Computed values

Ta4CoIr3Ge4 [Pm] / PET-OMat-S (machine-learned potential) / S-wave velocity of the polycrystalline material 2.335 km/s / Debye temperature from elastic constants 313.7 K
Ba4Sr4SiGe3 [P-43m] / PET-MAD-S 1.6 (machine-learned potential) / S-wave velocity of the polycrystalline material 1.938 km/s / Debye temperature from elastic constants 188.1 K
PbBiSbO6 [P312] / MACE-MPA-0 (machine-learned potential) / S-wave velocity of the polycrystalline material 2.252 km/s / Debye temperature from elastic constants 296.6 K
Hf4ZrAl [P-6] / PET-OMAD-S (machine-learned potential) / S-wave velocity of the polycrystalline material 2.133 km/s / Debye temperature from elastic constants 257.4 K